{"compound": "CoLa2Ge", "space_group": "P21/m", "method": "r²SCAN", "magnitude of CQ(Ge) [MHz]": 3.04, "maximum germanium nuclear quadrupole resonance (NQR) frequency [MHz]": 0.501}
{"compound": "NiTeS2", "space_group": "R-3m", "method": "r²SCAN", "lightness (L*)": 78, "color coordinate a*": 0.00, "b* (CIELAB color)": 2, "C*": 2}
{"compound": "Ru2AcSi2", "space_group": "I4/mmm", "method": "r²SCAN", "optical absorption per unit volume of a small spherical particle in water between 400 and 700 nm [μm²/μm³]": 17, "optical absorption per unit volume of a small spherical particle in water between 700 and 1350 nm [μm²/μm³]": 7.3}
{"compound": "Te2Se", "space_group": "R3m", "method": "r2SCAN+rVV10", "electron effective mass [m_0]": 0.16}